DFT results

crystal, system, functional, remark, result
H2* → 2 H* on Cl-precovered Rh(111) (4.0 Cl/nm²), periodic surface cell of 1.01 square nanometres, rev-vdW-DF2, not checked against measurements, "reaction energy relative to isolated adsorbed species, without coadsorbate interactions -0.32 eV"
Si0.5Ge0.5(100)-2×1 capped with one Cl per dimer atom, "etch step (*Si)SiCl3 → *SiCl + SiCl2(g) (SiCl2 leaving; once the site has reacted with 2 Cl2), in-plane supercell area: 1.22 nm2", r2SCAN+rVV10, this method missed its lab check on desorption; includes the strain of a crowded layer; one random arrangement of the alloy, reaction energy to the separated products 0.97 eV
bimolecular surface reaction of RuCl2(CO)3 and Si(CH3)3 adsorbates to RuCl(CO)3 and SiCl(CH3)3 adsorbates on the (0001) face of ruthenium, -, optB88-vdW//rev-vdW-DF2, this method puts whole depositions too far uphill, "reaction energy relative to isolated adsorbed species, without coadsorbate interactions 0.19 eV"
Mo(CH2CHCH2)(a) → Mo(a) + CH2CHCH2(a) on the (110) face of molybdenum, -, RPBE//rev-vdW-DF2, this method puts whole depositions too far uphill, "reaction energy relative to isolated adsorbed species, without coadsorbate interactions -0.20 eV"